According to PBE0-D3(BJ)/SMD//B3LYP-D4, Ge–N bond breaking by acid (H3O⁺) hydrolysis at an oxidized germanium nitride surface in water (cluster model: GeF3-NHGe(OH)3) (3 further explicit waters, etchant at 1 mol/L, associative path) (remark: this method missed its lab check; probably too high, as the hydronium must stay beside the bond) has a G_rel of the 4th intermediate (adduct, 25 °C, separated reactants as reference) of -34.6 kJ mol⁻¹, a ΔG of TS5 (Ge–N cleavage) vs. separated reactants at 25 °C of 14.0 kJ mol⁻¹ and a free energy of the product complex with respect to the isolated reactants at 25 °C of -41.5 kJ mol⁻¹.